formula; case; functional; remark; result
reaction cyclo[C(CH2)CHCHCHCH]* → cyclo[C(CH2)CCHCHCH]* + H* on Al-terminated D023-ZrAl3(110); -; r²SCAN+rVV10//rev-vdW-DF2; the same calculation in rev-vdW-DF2 missed its lab check; "forward activation barrier from the adsorbed reactant 1.28 eV; TS energy vs. gas-phase reactant -0.82 eV"
reaction Al(EtCp)I2* → AlI2* + (EtCp)* on Al/Ir-terminated IrAl(110); -; RPBE//rev-vdW-DF2; "an adsorbate's ring lies on the surface, and has nearly left its metal; further bonds break past the saddle"; forward activation barrier from the adsorbed reactant 0.68 eV
surface reaction NH3(ads) → NH2(ads) + H(ads) on Al/Co-terminated CoAl(110) initially covered with Al(CH3) at 6.6 per nm²; in-plane cell area 0.91 nm²; r²SCAN+rVV10//rev-vdW-DF2; "the same calculation in rev-vdW-DF2 missed its lab check on clean surfaces' barriers; the layer rearranges into a higher form than its reference, and a lower one may exist; the slab's lower magnetic state isn't used"; "forward activation barrier from the adsorbed reactant 0.93 eV; Ea,rev (from separately adsorbed products) 1.24 eV; TS energy vs. gas-phase reactant 0.48 eV; change in transition-state energy from the clean surface, with both energies relative to the gas 0.65 eV"
surface reaction cyclo[CH2CH2CH2CH2CH2]* -> cyclo[CH2CH2CH2CH2CH]* + H* on the (001) face of η2-CuAl, Al/Cu-terminated, in the b < c < a setting; -; optB88-vdW//rev-vdW-DF2; the same calculation in rev-vdW-DF2 missed its lab check; "forward activation barrier from the adsorbed reactant 1.32 eV; TS energy vs. gas-phase reactant 0.81 eV"
Si2H6* dissociation to SiH3SiH2* + H* on the (112) face of Si-terminated tetragonal WSi2 carrying 9.6 CO per nm²; in-plane cell area 1.24 nm²; r²SCAN+rVV10//rev-vdW-DF2; "the same calculation in rev-vdW-DF2 missed its lab check on clean surfaces' barriers; the surface itself rearranges; the layer rearranges into a lower form than its reference; an adsorbed state may be short-lived; the layer has a lower arrangement that the search missed; counts from the reactant's rearranged layer; the search may have missed a lower arrangement of the layer; may include a further rebuilding of the surface; the layer is metastable; the top lies below the separated reactants or products"; forward activation barrier from the adsorbed reactant 1.06 eV
reaction Cu(hfac)(cod)* → Cu(CF3C(O)CC(CF3)O)(cod)* + H* on Al-terminated θ-CuAl2(001) precovered with 13.7 H per nm²; 1.83 nm² cell, cod: 1,5-cyclooctadiene, hfac: hexafluoroacetylacetonate; RPBE//rev-vdW-DF2; "the surface itself rearranges; the layer rearranges into a higher form than its reference, and a lower one may exist; an adsorbed state may be short-lived; it may split as it lands; may include a further rebuilding of the surface"; forward activation barrier from the adsorbed reactant 3.70 eV
elementary step AlH2(CH2CHCH2)* + * → AlH2* + CH2CHCH2* on Al-terminated NiAl(100); -; RPBE//rev-vdW-DF2; "the saddle has no imaginary mode on a rigid slab; the barrier may be too low, as DFT didn't follow the whole path"; "forward activation barrier from the adsorbed reactant 0.26 eV; TS energy vs. gas-phase reactant -2.05 eV"
Si2H6(ads) → SiH3SiH2(ads) + H(ads) on Si-terminated Mo3Si(110), PF3-precovered at 3.7 nm⁻²; in-plane cell area 1.35 nm²; RPBE//rev-vdW-DF2; "the layer rearranges into a higher form than its reference, and a lower one may exist; the reactant is unbound in this method, so this means little"; forward activation barrier from the adsorbed reactant 0.13 eV
the reaction CHNCH* → CHNC* + H* on Pt(111); -; RPBE//rev-vdW-DF2; -; forward activation barrier from the adsorbed reactant 0.99 eV
the reaction Ir(EtCp)(chd)* → Ir(chd)* + (EtCp)* on Ir(111) precovered with 3.7 NH per nm²; 1.61 nm² cell, chd: 1,3-cyclohexadiene; r²SCAN+rVV10//rev-vdW-DF2; "the same calculation in rev-vdW-DF2 missed its lab check on clean surfaces' barriers; the layer has a lower arrangement that the search missed; the search may have missed a lower arrangement of the layer; DFT didn't follow the whole path; the saddle is mainly another motion than the bond's breaking"; forward activation barrier from the adsorbed reactant 0.90 eV
*N2H4 → *NH2NH + *H on Ru(0001) predosed with fluorine to 11.8 atoms nm⁻²; in-plane cell area 1.02 nm²; optB88-vdW//rev-vdW-DF2; "the same calculation in rev-vdW-DF2 missed its lab check on clean surfaces' barriers; the barrier may be too high, as the path starts above the reactants' lowest state"; "forward activation barrier from the adsorbed reactant 2.35 eV; Ea,rev (from separately adsorbed products) 1.19 eV; change in transition-state energy from the clean surface, with both energies relative to the gas 0.10 eV"
decomposition of CH3C(CH2)NC(CH2)NCH(CH2)CH2* into CH2CH(CH2)NC(CH2)NC(CH2)CH2* and H* over Ni/Si-terminated NiSi(010) (lattice constants ordered b < a < c); -; RPBE//rev-vdW-DF2; may include a sideways shift of the top layer, which this method favours; forward activation barrier from the adsorbed reactant 0.88 eV
SiH2Cl2* → SiHCl2* + H* step on PtSi(011) with Si termination, axes b < a < c, and 6.3 Cl per nm² preadsorbed; in-plane cell area 1.58 nm²; optB88-vdW//rev-vdW-DF2; "the same calculation in rev-vdW-DF2 missed its lab check on clean surfaces' barriers; the surface itself rearranges"; "forward activation barrier from the adsorbed reactant 1.04 eV; Ea,rev (from separately adsorbed products) 0.84 eV; TS energy vs. gas-phase reactant 0.62 eV"
reaction Si2Cl6* → 2 SiCl3* on Si-terminated tetragonal MoSi2(112) precovered with 16.9 Si per nm²; in-plane cell area 1.24 nm²; r²SCAN+rVV10//rev-vdW-DF2; "the same calculation in rev-vdW-DF2 missed its lab check on clean surfaces' barriers; the surface itself rearranges; the layer rearranges into a lower form than its reference; the layer has a lower arrangement that the search missed; counts from the reactant's rearranged layer; a lower path, on which other bonds change too, may exist; DFT didn't follow the whole path"; forward activation barrier from the adsorbed reactant 0.94 eV
RuCl2(CO)3(ads) → RuCl(CO)3(ads) + Cl(ads) on Al-terminated RuAl(100), CH3-precovered at 5.6 nm⁻²; in-plane cell area 1.07 nm²; r²SCAN+rVV10//rev-vdW-DF2; "the same calculation in rev-vdW-DF2 missed its lab check on clean surfaces' barriers; the layer rearranges into a higher form than its reference, and a lower one may exist"; forward activation barrier from the adsorbed reactant 0.60 eV
reaction OH* → H* + O* on Ru/Si-terminated CsCl-type RuSi(110) precovered with 13.4 O per nm²; in-plane cell area 0.97 nm²; r²SCAN+rVV10//rev-vdW-DF2; "the same calculation in rev-vdW-DF2 missed its lab check on clean surfaces' barriers; the surface itself rearranges; the layer rearranges into a lower form than its reference; the layer has a lower arrangement that the search missed; the barrier may be too high, as the path starts above the reactants' lowest state; counts from the reactant's rearranged layer; the top may be too high, as its layer is in a higher form than the reactant's; may include a further rebuilding of the surface"; forward activation barrier from the adsorbed reactant 1.86 eV
*CH3OH → *CH3O + *H on Rh(111) predosed with oxygen to 11.9 atoms nm⁻²; in-plane cell area 1.01 nm²; r²SCAN+rVV10//rev-vdW-DF2; "the same calculation in rev-vdW-DF2 missed its lab check on clean surfaces' barriers; the slab's lower magnetic state isn't used"; "forward activation barrier from the adsorbed reactant 1.52 eV; Ea,rev (from separately adsorbed products) 0.39 eV; TS energy vs. gas-phase reactant 0.49 eV; change in transition-state energy from the clean surface, with both energies relative to the gas 0.45 eV"
reaction CoO(Cp)* → Co(Cp)* + O* on Co(0001); -; r²SCAN+rVV10//rev-vdW-DF2; "the same calculation in rev-vdW-DF2 missed its lab check; its magnetic state may differ from rev-vdW-DF2's"; forward activation barrier from the adsorbed reactant 0.55 eV
the reaction AlH2(dmap)* → AlH2* + dmap* on Al-terminated Ni2Al3(10-11); dmap: 1-dimethylamino-2-propoxide; optB88-vdW//rev-vdW-DF2; "the same calculation in rev-vdW-DF2 missed its lab check; the surface itself rearranges; the barrier may be too low, as DFT didn't follow the whole path; DFT didn't follow the whole path"; "forward activation barrier from the adsorbed reactant 1.43 eV; TS energy vs. gas-phase reactant -1.11 eV"
CH3CH2CH2CH3* → CH3CH2CH2CH2* + H* on the Si/Ti-terminated C54-TiSi2(131) surface (lattice parameters a < b < c); -; RPBE//rev-vdW-DF2; "the barrier may be too low, as DFT didn't follow the whole path; the reactant is unbound in this method, so this means little"; forward activation barrier from the adsorbed reactant 1.01 eV
bond-breaking step that turns adsorbed CH3NCH2 into adsorbed CH3NCH plus hydrogen adatom on Co/Si-terminated CoSi2(110); -; optB88-vdW//rev-vdW-DF2; the same calculation in rev-vdW-DF2 missed its lab check; "forward activation barrier from the adsorbed reactant 0.65 eV; TS energy vs. gas-phase reactant -1.33 eV"
HCOOH* → HCOO* + H* on Mo(110) precovered with 2.7 N(CH3)2/nm²; in-plane cell area 1.12 nm²; rev-vdW-DF2; this method missed its lab check on clean surfaces' barriers; "forward activation barrier from the adsorbed reactant 0.36 eV; Ea,rev (from separately adsorbed products) 1.78 eV; change in transition-state energy from the clean surface, with both energies relative to the gas -0.12 eV"
the reaction SiCl4* → SiCl3* + Cl* on Co/Si-terminated CoSi(100) precovered with 3.4 CH2CHCH2 per nm²; 1.17 nm² cell; r²SCAN+rVV10//rev-vdW-DF2; "the same calculation in rev-vdW-DF2 missed its lab check on clean surfaces' barriers; the energy of spin polarization is rev-vdW-DF2's; the layer rearranges into a higher form than its reference, and a lower one may exist; the slab's lower magnetic state isn't used"; "forward activation barrier from the adsorbed reactant 1.20 eV; TS energy vs. gas-phase reactant 0.76 eV"
elementary step cyclo[CH(SiI3)CHCHCHCH]* → C5H5* + SiI3* on HfSi(210) (Si termination, cell axes b < c < a); -; rev-vdW-DF2; "this method missed its lab check; it probably has a faster way to split; further bonds break past the saddle"; "forward activation barrier from the adsorbed reactant 0.42 eV; TS energy vs. gas-phase reactant -2.21 eV"
reaction Al(CH3)3* → Al(CH3)2* + CH3* on Al/Sc-terminated Al3Sc(111) precovered with 2.5 (MeCp) per nm²; in-plane cell area 2.03 nm²; optB88-vdW//rev-vdW-DF2; "the same calculation in rev-vdW-DF2 missed its lab check on clean surfaces' barriers; the surface itself rearranges; the layer rearranges into a higher form than its reference, and a lower one may exist; may include a further rebuilding of the surface"; "forward activation barrier from the adsorbed reactant 0.56 eV; Ea,rev (from separately adsorbed products) 0.51 eV"
SiCl4(ads) → SiCl3(ads) + Cl(ads) on Si-terminated NiSi2(111), PF3-precovered at 1.7 nm⁻²; in-plane cell area 1.15 nm²; r²SCAN+rVV10//rev-vdW-DF2; "the same calculation in rev-vdW-DF2 missed its lab check on clean surfaces' barriers; only an estimate, as no saddle converged"; "forward activation barrier from the adsorbed reactant 0.63 eV; change in transition-state energy from the clean surface, with both energies relative to the gas -0.20 eV"
reaction Hf(CpH)Cl* → Hf(CpH)* + Cl* on Hf/N-terminated HfN(100); -; optB88-vdW//rev-vdW-DF2; the same calculation in rev-vdW-DF2 missed its lab check; forward activation barrier from the adsorbed reactant 0.89 eV
reaction Si3H8* → SiH3SiH2* + SiH3* on Ni-terminated δ-Ni2Si(100) (axes b < a < c) precovered with 5.7 Cl per nm²; in-plane cell area 1.05 nm²; r²SCAN+rVV10//rev-vdW-DF2; "the same calculation in rev-vdW-DF2 missed its lab check on clean surfaces' barriers; an adsorbed state may be short-lived; it may split as it lands; only an estimate, as no saddle converged"; forward activation barrier from the adsorbed reactant 0.66 eV
HCHO* dissociation to CH2* + O* over ε-TaN(10-11) with N termination; -; RPBE//rev-vdW-DF2; -; "forward activation barrier from the adsorbed reactant 0.87 eV; TS energy vs. gas-phase reactant -1.53 eV"